Simulation summary

PBEsol on r2SCAN+rVV10 geometries run on slab model of the orthorhombic Pbcn HfO2 (011) surface (free-standing, 8 cation layers), Miller indices referred to a 4.9 × 5.7 × 5.2 Å cell, 3 H2O adsorbed per 38 Å² surface cell on each side (remark: the same calculation in r2SCAN+rVV10 missed its lab check) finished: surface energy γ (mean of both faces, relative to the crystal and free H2O at 0 K) = -0.21 J m-2, ΔE_ads per H2O vs. the bare slab (exothermic if negative) = -1.505 eV
one-shot HSE06 on r2SCAN+rVV10 orbitals and geometries run on a free-standing (110) film of 4 cation layers cut from non-polar orthorhombic (Pbcn) Hf0.5Zr0.5O2, indexed on a 5.0 × 5.7 × 5.2 Å cell, Hf and Zr in alternate planes, with 3 H2O taken up on each face per 39 Å² cell (remark: the same calculation in r2SCAN+rVV10 missed its lab check; it may have no barrier to the lower form; only metastable) finished: surface energy γ (mean of both faces, relative to the crystal and free H2O at 0 K) = -0.21 J m-2, ΔE_ads per H2O vs. the bare slab (exothermic if negative) = -1.330 eV
LDA on r2SCAN+rVV10 geometries run on a free-standing (11-20) film of 6 cation layers cut from α (corundum, R-3c) Al2O3, indexed on a 4.8 × 4.8 × 13.0 Å cell, with 1 × (3 O replaced by 2 N) on each face per 36 Å² cell (remark: not checked against measurements) finished: surface energy γ (mean of both faces, relative to the crystal and free NH3 and H2O at 0 K) = 4.69 J m-2, energy with respect to corundum-structured α (R-3c) bulk and isolated gas-phase NH3 and H2O at 0 K = 867.2 meV per cation, reaction energy ΔE of the bare slab with NH3, giving off H2O, per 3 O removed and 2 N incorporated (ΔE < 0 favourable) = 5.072 eV, magnitude of the vacuum potential step across the slab = 0.00 eV
LDA on r2SCAN+rVV10 geometries run on a free-standing (100) film of 2 cation layers cut from antipolar orthorhombic (Pbca) ZrO2, indexed on a 10.1 × 5.3 × 5.1 Å cell, bare (remark: not checked against measurements; it may have no barrier to the lower form; only metastable) finished: surface energy γ (mean of both faces) = 1.79 J m-2, excess energy over the monoclinic bulk crystal (space group P21/c) = 1518.7 meV per cation, magnitude of the vacuum potential step across the slab = 0.00 eV
PBEsol run on titanium nitride(553) slab (space group Fm-3m, No. 225), unreconstructed, vicinal to Ti-terminated (111), second-lowest-energy step-edge termination (PBEsol, midway chemical potentials), least-coordinated atom Ti with 2 neighbours, deficit of 0.33 N atoms per period relative to bulk and terraces (remark: not checked against measurements) finished: surface energy γ (chemical potentials midway between the pure elements' limits) = 4.18 J m-2
one-shot HSE06 on r2SCAN+rVV10 orbitals and geometries run on self-standing TiO2(210) film of 4 cationic layers derived from the bulk brookite structure, Miller indices referred to a 9.2 × 5.4 × 5.1 Å cell, 7 H2O adsorbed per 73 Å² surface cell on each side (remark: the same calculation in r2SCAN+rVV10 missed its lab check) finished: surface energy γ (mean of both faces, relative to the crystal and free H2O at 0 K) = -0.46 J m-2, ΔE_ads per H2O vs. the bare slab (exothermic if negative) = -0.795 eV
LDA on rescaled PBEsol geometries run on WSi2, (4 3 -1) surface, C11b structure, unreconstructed, vicinal to (110), third lowest-energy edge termination in PBEsol at midway chemical potentials, whose least coordinated atom is W with 5 neighbours, with 1 fewer Si atom per period than the crystal and its terraces would have (remark: not checked against measurements) finished: surface energy γ (chemical potentials midway between the pure elements' limits) = 3.08 J m-2
PBEsol run on cobalt(30-31) slab (space group P63/mmc, No. 194), unreconstructed stepped surface, (10-10) terraces with closely spaced top two planes, PBEsol minimum-energy edge termination with 8-fold coordinated Co as its least coordinated atom (remark: not checked against measurements) finished: surface energy γ = 2.82 J m-2 [measured: Co (Fm-3m): mean surface energy 2.282 J/m² (high temperature, near melting point)]